* HfU2 (P6/mmm): LDA+SOC density of states within about 0.2 eV of the Fermi level 1.766 states/eV per atom, mean Fermi velocity 1.840 10⁵ m/s, shear modulus (Hill average) 107.1 GPa, Young's modulus (Hill average) 254.5 GPa, elastic constant C11 276.9 GPa, elastic constant C12 97.22 GPa
* B3InNP3 (Pm), with the lattice vectors of GaB3NP3: revTPSS density of states within about 0.2 eV of the Fermi level 0.162 states/eV per atom
* niobium monoselenide (P4/nmm): LDA (remark: doubtful: it relaxed to a cell whose proportions differ from the given one's by over 8%) density of states within about 0.2 eV of the Fermi level 0.792 states/eV per atom, mean Fermi velocity 4.094 10⁵ m/s
* AuAgBr5 (C2/m): HSE (remark: doubtful: the cells may differ in a second way, such as a distortion that only some of them made, so their differences needn't come from the stated change) density of states within about 0.2 eV of the Fermi level 0.096 states/eV per atom
* AuGa3Zr2 (R-3m), (11-20)-plane biaxial strain: +2.4%: WC density of states within about 0.2 eV of the Fermi level 0.553 states/eV per atom
* CoTaTi2 (I4/mmm): r²SCAN density of states within about 0.2 eV of the Fermi level 0.856 states/eV per atom
* CoAl7 (Fm-3m): r²SCAN density of states within about 0.2 eV of the Fermi level 0.470 states/eV per atom
* Co2LaZn2 (I4/mmm): GGA-PBEsol density of states within about 0.2 eV of the Fermi level 0.714 states/eV per atom, shear modulus (Hill average) 32.33 GPa, Young's modulus (Hill average) 88.18 GPa, elastic constant C11 158.9 GPa, elastic constant C12 56.56 GPa, elastic constant C13 96.77 GPa
* NbPd (P4/mmm): HSE density of states within about 0.2 eV of the Fermi level 0.582 states/eV per atom, mean Fermi velocity 7.411 10⁵ m/s
* Al5PdY (P4/mmm): vdW-DF3-opt1 density of states within about 0.2 eV of the Fermi level 0.317 states/eV per atom
* In2GaP3 (Immm): SCAN density of states within about 0.2 eV of the Fermi level 0.517 states/eV per atom
* Cu2O5Sr3 (Immm): r²SCAN density of states within about 0.2 eV of the Fermi level 0.225 states/eV per atom
* AlOZr3 (Cmcm), (001)-plane biaxial strain: +0.5%: GGA-PBEsol density of states within about 0.2 eV of the Fermi level 0.567 states/eV per atom, energy relative to the unstrained cell 0.634 meV/atom, mean in-plane stress, positive in tension 1.264 GPa
* Fe6SnSi (R-3m): WC density of states within about 0.2 eV of the Fermi level 0.755 states/eV per atom, spin polarisation near the Fermi level -12.71 %, largest spin moment on one atom 2.477 μB
* Bi2NbSi2Zr (P4mm): mBEEF (remark: doubtful) density of states within about 0.2 eV of the Fermi level 0.291 states/eV per atom
* MnMoVW (P42/mmc), [001] axis strained by +1%, remaining dimensions unchanged: GGA-PBEsol density of states within about 0.2 eV of the Fermi level 0.496 states/eV per atom, energy relative to the unstrained cell 2.067 meV/atom, uniaxial stress, positive in tension 4.951 GPa
* B2 AlIr, [001] axis strained by +1.5%, remaining dimensions unchanged: r²SCAN (remark: doubtful: the average over energy may be far from the value at the Fermi level itself, and can even change the other way) density of states within about 0.2 eV of the Fermi level 0.311 states/eV per atom
* AuBiSn (Cm), with the lattice vectors of InSnBi: GGA-PBEsol (remark: doubtful: a control may not isolate what it is meant to, or may not be quite as described) density of states within about 0.2 eV of the Fermi level 0.484 states/eV per atom, mean Fermi velocity 8.438 10⁵ m/s
* Ga4ScTa2 (I4/mmm): HSE density of states within about 0.2 eV of the Fermi level 0.286 states/eV per atom
* Hf2Cu2PbSiAs2 (P-4m2): GGA-PBEsol density of states within about 0.2 eV of the Fermi level 0.133 states/eV per atom, shear modulus (Hill average) 67.58 GPa, Young's modulus (Hill average) 172.0 GPa, elastic constant C11 219.2 GPa, elastic constant C12 88.59 GPa, elastic constant C13 86.39 GPa
* C12Li, sheet: r²SCAN density of states within about 0.2 eV of the Fermi level 0.161 states/eV per atom
* nickel nitride (P6322), -0.5% [1-100] uniaxial strain: HSE density of states within about 0.2 eV of the Fermi level 0.327 states/eV per atom
* Ni2PdSi2 (I4/mmm), at 6 GPa: v2-sregTM density of states within about 0.2 eV of the Fermi level 0.593 states/eV per atom
* FeIrNb2 (P4/mmm): LDA density of states within about 0.2 eV of the Fermi level 1.189 states/eV per atom, mean Fermi velocity 3.960 10⁵ m/s, spin polarisation near the Fermi level -24.34 %, largest spin moment on one atom 1.031 μB
* Cd3Ga2Sr (P6/mmm), with the lattice vectors of SrAg3Ga2: GGA-PBEsol density of states within about 0.2 eV of the Fermi level 0.289 states/eV per atom
* PSb2Y3 (P-3m1), (0001)-plane biaxial strain: -0.75%: MGGAC density of states within about 0.2 eV of the Fermi level 0.109 states/eV per atom
* ordered Al0.5Ga0.5 (Cmcm), with the lattice vectors of AlSb: WC (remark: doubtful) density of states within about 0.2 eV of the Fermi level 0.666 states/eV per atom, mean Fermi velocity 8.287 10⁵ m/s
* AlNi2V (P4/mmm), (001)-plane biaxial strain: +1%: MS-PBEl density of states within about 0.2 eV of the Fermi level 0.908 states/eV per atom, mean Fermi velocity 3.242 10⁵ m/s, energy relative to the unstrained cell 1.074 meV/atom, mean in-plane stress, positive in tension 0.923 GPa
* AsNiZr (Cmcm): HSE06+D3(BJ) density of states within about 0.2 eV of the Fermi level 0.537 states/eV per atom
* Co3Nb2Pt (R-3m): LDA (remark: doubtful: the average over energy may be far from the value at the Fermi level itself, and can even change the other way) density of states within about 0.2 eV of the Fermi level 1.505 states/eV per atom
* Lu2ZnNi2 (Immm), -4.5% uniaxial strain along [100]: MS-B86bl density of states within about 0.2 eV of the Fermi level 0.697 states/eV per atom
* 2H-niobium diselenide: HISS density of states within about 0.2 eV of the Fermi level 0.748 states/eV per atom